PBEsol predicts that the neutral Fe vacancy in C3FeSc3 [Cmcm, no. 63] (28-atom cell, from the pure elements) has an E_f of 5.08 eV. HSE06 gives Ag substituting for Ga in zinc blende GaSb (3.7% Ag) (remark: doubtful: the moment doesn't fit the electron count, so bands are partly filled on this k-mesh) a calculated largest eigenvalue gap in the neighborhood of the Fermi level of 0.358 eV, a calculated energy gap between occupied and unoccupied states of 0.000 eV, a total magnetic moment per cell of 1.25 μ_B and a maximum local spin moment of 0.129 μ_B. Experiment gives undoped GaSb (cubic, F-43m) a band gap of 0.7 eV (300 K). GFN1-xTB (tight binding) predicts that a neutral Si vacancy (next to 4 Si) in Si3C [P-3m1] (32-atom cell) has a N(E) within ~0.4 eV of E_F of 0.233 states/eV per atom. vdW-DF3-opt1 predicts that Be2HgTe4Zn [P3m1, no. 156] has a m_h* (harmonic average over directions) of 0.232 mₑ. r2SCAN predicts that S substituting for Se in Ba2Ag2NiO2Se2 [I4/mmm] (1 in 8) has a cell length a of 4.180 Å, a cell length c of 20.30 Å, an avg. dopant–NN distance (4 neighbors) of 2.649 Å and a ΔV_atom/V_atom of -0.602 %. r2SCAN+rVV10 gives Cd substituting for vanadium in O5TaV [Pnma, no. 62] (1 in 4) a total magnetic moment per cell of 3 μ_B and a maximum local spin moment of 1.065 μ_B. r2SCAN+SOC predicts that Cd substituting for Mg in MgAg6Bi [P-6m2] (1 in 6) has a N(E) within ~0.4 eV of E_F of 0.304 states/eV per atom. LAK gives the neutral Ge vacancy in GaGeY [P3m1, no. 156] (24-atom cell) a N(E) within ~0.4 eV of E_F of 0.311 states/eV per atom. PBEsol gives a neutral Ga-on-As antisite (site 3 of 3) in GaAl5P3As3 [Pm] (24-atom cell, from the pure elements) (remark: doubtful) an E_f of 2.77 eV. HSE12 predicts that a (10-11)-oriented film of OSr (about 15 Å thick, with Se for the outermost O) has a calculated direct band gap of 2.005 eV. r2SCAN predicts that Fe substituting for Co (9-fold site) in Co5Sn7 [I4mm, no. 107] (1 in 15) has a N(E) within ~0.4 eV of E_F of 0.606 states/eV per atom. PET-OMat-S (machine-learned potential) predicts that Au2InTm2 [P4/mbm, no. 127] has an average volume per atom of 23.0 Å^3/atom.